Simulation summary

r2SCAN gives Ag migration by the interstitial mechanism in C (Fd-3m) (path: the lowest for long-range travel, charge 0) (remark: a change of spin could lower the barrier; a rival form or path lies close; this method missed its lab check) an Em(ΔV/V0 = -1.5%, hydrostatic strain) of 6.219 eV, an Em(ΔV/V0 = +1.5%, hydrostatic strain) of 6.175 eV, an activation energy for migration in the most favorable orientation, (001) biaxial strain of -2% of 6.635 eV, an activation energy for migration in the most favorable orientation, (001) biaxial strain of +2% of 6.317 eV, an activation energy for migration in the most favorable orientation, uniaxially stressed along [110] to -1% strain of 6.088 eV and an activation energy for migration in the most favorable orientation, uniaxially stressed along [110] to +1% strain of 6.256 eV.
HSE06 predicts that a missing zinc atom complexed with a substitutional aluminum impurity at the zinc site (VZn–AlZn) in zincite (ZnO) (charge 0, spin 1/2, about C1 symmetry, nucleus: Al with 4 O at 1.73 to 1.80 Å, part of the defect, 5.26 Å from the atom with the most spin) (remark: the isotropic part lacks core polarization) has a ²⁷Al isotropic hyperfine coupling constant of -0.17 MHz and a ²⁷Al dipolar hyperfine coupling b (A∥ = a_iso + 2b) of 0.14 MHz.
PBE0-D3(BJ) predicts that the gas-phase reaction AsH2(OEt) → AsH3 + MeCHO (remark: not checked against measurements) has a heat of reaction at 298 K (ΔH, negative if exothermic) of 44.7 kJ/mol and a ΔrS(298 K, 1 bar) of 159 J/(mol K).
r2SCAN on r2SCAN+rVV10 geometries gives 2H-stacked MoSe2 (P63/mmc) in which arsenic substitutes for 1.56% of the selenium atoms (impurity density 5.0×10²⁰ cm⁻³) (layered bulk, periodic dopants (q = 0), undoped r2SCAN+rVV10 cell, w/o SOC) (remark: not checked against measurements; the sampled k-points may miss some valleys) a depth of the Fermi level below the VBM of 0.206 eV and a depth of EF below the CB edge of 1.166 eV.
HSE06 on r2SCAN geometries gives a Zn atom (bonded to 4 O at 1.90 to 2.07 Å) in amorphous oxide of Ga and Zn in the atomic ratio 1:1 (defect-free, melt-quenched sample 1) (remark: such values missed their lab check; a learned potential made the glass) a ⁶⁷Zn quadrupolar coupling constant C_Q of -26.3 MHz.
r2SCAN gives orthorhombic Pca2_1 ZrO2 with Al and Ge on 6.25% and 3.12% of the cation sites and compensating V_O on 1.56% of the O sites (0 GPa, one Zr29Al2GeO63 quasirandom supercell, spatially uniform +P to −P switching, cross-plane oxygen motion through Pbcm) (remark: not checked against measurements; the polar phase is strongly distorted) an energy barrier to polarisation reversal, ΔEb of 164.8 meV per formula unit, a reaction energy of polarization switching, E_final − E_initial, without dopant rearrangement of 15.3 meV per formula unit and a switched charge density along c divided by two (Ps) of 82.9 μC cm⁻².
LC-ωPBE gives a C dangling bond (backed by three Si) near the interface of SiO2 on the polar faces of 4H-SiC (0.8 Å into the 4H-SiC from interface 2, the C face, (000-1), of 4H-SiC against SiO2, total charge 0, reaction: C• + H2O → C-OH + H) (remark: one path at one site in one model; not checked against measurements) an Ea,fwd of 2.65 eV, an energy of the transition state relative to the final state of 1.11 eV and a total-energy change from initial to final state of 1.53 eV.
rev-vdW-DF2//r2SCAN+rVV10 gives the reaction Ru(tmm)(CO)3 → Ru(CO)3* + tmm* (Ru(tmm)(CO)3 = tricarbonyl(trimethylenemethane)ruthenium) at a full inhibitor layer of 2,2,6,6-tetramethyl-3,5-heptanedione (enol) (bound by Hthd → C11H19O2* + ½ H2; 1.3 per nm²) on clean Cu(111) (cell footprint 1.48 nm²) (remark: not checked against measurements; from a constrained structure, not a true saddle; the inhibitors move aside, over an unknown barrier; the top may be a constrained point on the way into the layer) a transition-state energy relative to the separated reactants of 0.84 eV and a shift of the transition-state energy by the inhibitor, inhibited less uninhibited surface, each at its best site of 0.84 eV.
r2SCAN+rVV10 predicts that acetylacetone (enol) adsorbed on α-cristobalite SiO2(101) with 4.9 Si-CH3 per nm² (coverage 0.61 per nm², intact) (remark: at best metastable, as a reacted form is lower in r2SCAN+rVV10) has a net Bader charge of the adsorbate of 0.00 e and a change in vacuum level on adsorption of -0.45 eV.
r2SCAN + Boltzmann transport with a constant mean free path predicts that tetragonal yttrium rhenium silicide YRe4Si2 (P4_2/mnm, #136) (after r2SCAN structural relaxation) (remark: this method missed its lab check; the bands' parts of the mean Hall coefficient nearly cancel, so unequal scattering could change even its sign; so anisotropic that a polycrystal's value can lie far from the mean) has an apparent Hall density at T = 295 K based on the magnitude of the average RH of 10.5 ×10²² cm⁻³ and a Hall mobility μH at 295 K per nanometer of mean free path of 0.375 cm²/Vs.
transition-state theory on r2SCAN+rVV10 predicts that the reaction OH* + BuSH → SBu* + H2O (BuSH = butanethiol) on 4H-SiC(0001) with each outermost Si atom capped by a single OH (0.98 nm² surface unit cell, gas-phase pressure of 10 Pa) (remark: this method missed its lab check on sticking probabilities; a higher saddle may lie on the way; on the hexagonally stacked one of this polytype's two terraces) has a log10 of the net rate per site in s⁻¹ at 150 °C, ignoring competing reactions of -35.9, a log10 of the net rate per site in s⁻¹ at 250 °C, ignoring competing reactions of -29.5, a log10 of the net rate per site in s⁻¹ at 350 °C, ignoring competing reactions of -25.2 and a log10 of the net rate per site in s⁻¹ at 450 °C, ignoring competing reactions of -22.0.
HSE06 predicts that an N vacancy near the interface of SiO2 on Si3N4 (6.2 Å into the amorphous Si3N4 from interface 2, at a site bonded to 3 Si) (remark: one site in one model; one charge is only metastable; the glass itself may hold the carrier; not converged with the cell's size; this method missed its lab check) has a (-3/-4) charge transition level above the a-Si3N4 VBM of 4.45 eV, an energy from the -3/-4 transition level up to the amorphous Si3N4 CBM of -0.01 eV, a (-3/-4) charge transition level above the a-SiO2 VBM of 6.79 eV and an energy from the -3/-4 transition level up to the amorphous SiO2 CBM of 0.68 eV.